Computed values

We ran r2SCAN meta-GGA on Ag6ZnAl in P-6m2 and found that its energy of formation is -0.02 eV/atom. When Nd3Au6Sn5 in Pmmn is calculated with r2SCAN meta-GGA, the energy of formation is -0.66 eV/atom.